We ran r²SCAN on KMnH3 (Pm-3m) and found that its electron effective mass is 1.39 m_e.

We ran PBE+D4 on In5P4As (I-4m2) ((001) plane strained biaxially by +0.75%) (remark: doubtful: the gap is so narrow that the bands may be inverted) and found that its electron effective mass is 0.03 m_e.

We ran GFN1-xTB (tight binding) on MoW3S6Se2 (P3m1) (+1.5% uniaxial deformation along [11-20]) and found that its electron effective mass is 0.85 m_e.

We ran GLLB-SC on ZnMgO2 (Pm) and found that its electron effective mass is 0.36 m_e.

When KN3 (P4/mmm) is calculated with LDA, the electron effective mass is 0.66 m_e.

We ran r²SCAN on HfSn3O8 (P-42m) and found that its electron effective mass is 0.26 m_e.

We ran PBEsol on NbScSr2O6 (P4/mmm) (remark: doubtful) and found that its electron effective mass is 0.42 m_e.

When h-BN (P6_3/mmc) ((0001) plane strained biaxially by -1%) is calculated with rVV10, the electron effective mass is 0.55 m_e.